| Crystal | Space group | Case | Method | Remark | Substitution energy [eV] |
|---|---|---|---|---|---|
| In4Ga4As3Sb5 | Pmm2, orthorhombic | selenium dopant on an arsenic site (site 3 of 3), substituted fraction x = 1/6 | r²SCAN | doubtful | 0.00 |
| Ti2Si3Nb2C7 | Cm, monoclinic | tungsten dopant on a niobium site (site 2 of 2), substituted fraction x = 1/6 | PET-OMAD-S (machine-learned potential) | - | 0.68 |
| rocksalt niobium monocarbide | Fm-3m, cubic | silver dopant on a niobium site, substituted fraction x = 1/16 | MACE-MPA-0 (machine-learned potential) | - | 5.03 |
| Mo2GaC MAX phase | P63/mmc, hexagonal | silicon dopant on a carbon site, substituted fraction x = 1/8 | r²SCAN | - | 2.13 |
| ScZr3Ru4 | R-3m, rhombohedral | magnesium dopant on a scandium site, substituted fraction x = 1/4 | GAM | doubtful: it includes the strain energy of another functional's geometry | 1.20 |
| Sc3Cu3SiGe2 | P31m, trigonal | zinc dopant on a copper site, substituted fraction x = 1/9 | r²SCAN | - | 0.24 |
| Mo2SSe2Te | - | Cl substituting for S in a sheet, 1 in 6 | HSE06 | doubtful: it includes the strain energy of another functional's geometry | 1.57 |
| PtNiCu2 | I4/mmm | Pd substituting for Ni, 1 in 8 | PET-OMat-S (machine-learned potential) | - | -0.12 |
| Ag2HgSnS2Te2 | Fmm2, orthorhombic | lead dopant on a silver site, substituted fraction x = 1/8 | HSE06 | doubtful: it includes the strain energy of another functional's geometry | 0.67 |
| LaPt6Ga4 | P-6m2, hexagonal | lithium dopant on a gallium site (9-fold site), substituted fraction x = 1/12 | MS-PBEl | doubtful: it includes the strain energy of another functional's geometry | 0.46 |
| KTaO3 | C2/m | Ge substituting for Ta, 1 in 6 | PET-OMat-S (machine-learned potential) | - | 6.33 |
| In5Ga2AlN8 | P3m1, trigonal | arsenic dopant on a nitrogen site (site 2 of 8), substituted fraction x = 1/24 | LDA | doubtful: it includes the strain energy of another functional's geometry | 2.57 |
| Li2NbO3 | C2/m, monoclinic | cadmium dopant on a lithium site (site 3 of 3), substituted fraction x = 1/12 | PET-OMat-S (machine-learned potential) | - | 3.96 |
| NaMg2AlS4 | I-42m, tetragonal | silicon dopant on an aluminum site, substituted fraction x = 1/8 | N12 | doubtful: it includes the strain energy of another functional's geometry | 3.07 |
| Pd5AuAs | P4/mmm, tetragonal | zinc dopant on a palladium site (11-fold site), substituted fraction x = 1/20 | PBEsol | - | -0.21 |
| Cr4AlB6 MAB phase | - | indium dopant on an aluminum site, substituted fraction x = 1/4 | MS0 | doubtful: it includes the strain energy of another functional's geometry | 2.04 |
| HZn2BO4 | P21, monoclinic | copper dopant on a zinc site (site 2 of 2), substituted fraction x = 1/8 | r²SCAN+rVV10 | doubtful: it relaxed to a cell whose proportions differ from the given one's by over 8% | 2.36 |
| LaY2In9 | P4/mmm, tetragonal | tin dopant on an indium site (site 3 of 4), substituted fraction x = 1/18 | PET-MAD-S 1.6 (machine-learned potential) | - | 0.07 |
| PtNi3Si5 | P3m1 | Ga substituting for Si (site 5 of 5), 1 in 20 | r²SCAN | - | 0.20 |
| CaSc2O4 (calcium scandate) | I41/amd, tetragonal | selenium dopant on an oxygen site, substituted fraction x = 1/16 | vdW-DF2 | doubtful: it includes the strain energy of another functional's geometry | 4.49 |
| TiSn3S6Se2 | R-3m, rhombohedral | tellurium dopant on a selenium site, substituted fraction x = 1/4 | PBEsol | - | 0.44 |
| Ba5Ga5Sn | P-6m2, hexagonal | lead dopant on a tin site, substituted fraction x = 1/4 | PBEsol | - | 0.21 |
| 2H-WSe2 | P63/mmc | Ir substituting for W, 1 in 8 | LDA | doubtful: it includes the strain energy of another functional's geometry | 3.00 |
| HfIr2Zn | Fm-3m, cubic | gallium dopant on a zinc site, substituted fraction x = 1/8 | PBEsol | doubtful | -0.13 |
| enargite-type Cu3SbS4 | - | tantalum dopant on an antimony site, substituted fraction x = 1/4 | MACE-MPA-0 (machine-learned potential) | - | -2.54 |
| BaCa3Pd | Pm-3m | Ni substituting for Pd, 1 in 8 | PET-OMat-S (machine-learned potential) | - | 1.33 |
| Mg4YCu | Cmmm, orthorhombic | lead dopant on a magnesium site (site 2 of 6), substituted fraction x = 1/32 | PET-OMat-S (machine-learned potential) | - | -0.54 |
| In3AlAs2Sb2 | Pmm2, orthorhombic | silicon dopant on an arsenic site (next to 4 In), substituted fraction x = 1/8 | LDA | doubtful: it includes the strain energy of another functional's geometry | 1.22 |
| Hf2TiPd4As4 | Pm, monoclinic | silicon dopant on an arsenic site (next to 2 Hf, 4 Pd and 1 Ti), substituted fraction x = 1/16 | r²SCAN | - | 0.50 |
| Hf2Ge | I4/mcm, tetragonal | ruthenium dopant on a hafnium site, substituted fraction x = 1/16 | PET-OMat-S (machine-learned potential) | - | 1.34 |
| V2Ru3Fe3 | R3m, rhombohedral | tungsten dopant on a vanadium site (14-fold site), substituted fraction x = 1/8 | optPBE-vdW | doubtful: it includes the strain energy of another functional's geometry | 0.66 |
| G-phase MnAl12 | - | vanadium dopant on a manganese site, substituted fraction x = 1/4 | MS-B86bl | doubtful: it includes the strain energy of another functional's geometry | 0.02 |